AgCu4Mg3Zn (Fmm2) by PET-MAD-S 1.6 (machine-learned potential) (remark: without LO-TO splitting) -> highest zone-center phonon frequency 348 cm-1
trigonal PbZnSnS3 (P3m1) by GGA-PBEsol (remark: without LO-TO splitting) -> highest zone-center phonon frequency 253 cm-1